formula & case & theory & remark & common logarithm of the desorption rate coefficient k_des in s⁻¹ at 200 °C & common logarithm of the desorption rate coefficient k_des in s⁻¹ at 300 °C & common logarithm of the desorption rate coefficient k_des in s⁻¹ at 400 °C \\
\hline
Ru(acac)2(CO)2 adsorbed on Ru/Si-terminated CsCl-type RuSi(110) & acac: acetylacetonate & detailed balance with unit sticking on r²SCAN+rVV10//rev-vdW-DF2 & the same calculation in rev-vdW-DF2 missed its lab check on binding energies & 8.5 & 10.6 & 12.1 \\
SiHF3* on Si-terminated Mo3Si(110) & - & detailed balance with unit sticking on rev-vdW-DF2 & this method missed its lab check on binding energies & 8.6 & 10.0 & 10.9 \\
Si3H8 adsorbed on Ti5Si3(0001) exposing both Si and Ti atoms & - & detailed balance with unit sticking on rev-vdW-DF2 & this method missed its lab check on binding energies; the program warned about an electronic state & -9.7 & -4.9 & -1.5 \\
MoH2(EtCp)2 adsorbed on Mo(110) & - & detailed balance with unit sticking on r²SCAN+rVV10//rev-vdW-DF2 & the same calculation in rev-vdW-DF2 missed its lab check on binding energies & -38.6 & -28.7 & -21.8 \\